According to DFT-LDA, Mn2 O6 Ti1 Zr1 in R3 (+1.5% biaxial strain in the (0001) plane, other dimensions held) has a highest spin moment of any atom of 4.242 Bohr magnetons, an energy relative to the unstrained structure of 6.265 meV/atom and an average in-plane normal stress (+ tensile, − compressive) of 6.544 GPa.
According to GGA-PBEsol, a free-standing 2D crystal of Bi1 Sb1 Se3 (+1.2% biaxial strain in its plane) (remark: doubtful) has a hole effective mass mh* harmonically averaged over directions of 0.875 m_e.